Calculated properties

monoclinic C₈H₆N₂S₆ [P2₁/c], at 1 GPa / LDA / mean electron mass 0.55 m_e
87R-SiC [R3m], +2.4% biaxial strain in the (0001) plane, other dimensions held / r²SCAN (remark: doubtful: the result may have an error that comes from the set-up or the analysis) / hole mass (harmonic mean over directions) 0.573 m_e; vs experiment: unstrained SiC (phase not stated): hole mass 1 m_e
orthorhombic Ga₂CrTeO₈ [Cmmm], (001) in-plane biaxial strain of +2.4% / r²SCAN / net moment 0.17 μB/atom
Ga4AlSb5 [Cm] / r²SCAN / calculated smallest direct gap 0.509 eV; vs experiment: Al0.2Ga0.8Sb (alloy, F-43m): band gap 0.94 eV (300 K, cast ingot, p-type 8.6e17 to 2.8e18 cm-3, optical)